Calculated properties

Formula, Space group, Case, Theory, Remark, Isotropic ²⁹Si hyperfine coupling a [MHz], Axial ²⁹Si hyperfine coupling b (A∥ = a + 2b) [MHz]
diamond cubic Si, Fd-3m, "interstitial Y, charge 0, spin 3/2, about Td symmetry, nucleus: Si with 4 Si at 2.30 to 2.50 Å and 1 Y at 2.57 Å, 2.57 Å from the atom with the most spin, mean of 4 alike", PBEsol on HSE06 geometries, the ground state is unsure; probably depends on the cell's size; the isotropic part lacks core polarization, -24.0, -0.44